Within DFT (r2SCAN), a (11-20)-oriented surface of Li6NCl3 (P-3m1) (3.6 Å film) is found to have a surface formation energy of 0.39 J/m².
Within DFT (PBEsol), the (110) surface of WMn2Ga (Fm-3m) (4.1 Å film) is found to have a surface formation energy of 2.51 J/m².
A (11-20)-oriented surface of Ge3Si2C (P3m1) (3.7 Å film) was studied in hybrid DFT (HSE06) (remark: doubtful: it includes the strain energy of another functional's geometry), where its surface formation energy equals 0.72 J/m².
Within r2SCAN+SOC, a (11-20)-oriented surface of La2Rh (R-3m) (4.2 Å film) (remark: doubtful: it includes the strain energy of another functional's geometry) is found to have a surface formation energy of 0.96 J/m².
Within PBEsol+U, the (100) surface of Ba2CuGe2O7 (P-421m) (4.2 Å film) (remark: doubtful: it includes the strain energy of another functional's geometry) is found to have a surface formation energy of 0.84 J/m².
Within DFT (PBEsol), the (100) surface of Gd2Te3 (Pnma) (17.9 Å film) is found to have a surface formation energy of 0.56 J/m².
A (101)-oriented surface of Zr4PtGa (P4/mcc) (4.2 Å film) was studied in PET-OMat-S (machine-learned potential), where its surface formation energy equals 1.65 J/m².
A (11-20)-oriented surface of V4ZnAlC2 (P-6m2) (5.8 Å film) was studied in hybrid DFT (HSE06) (remark: doubtful: it includes the strain energy of another functional's geometry), where its surface formation energy equals 2.85 J/m².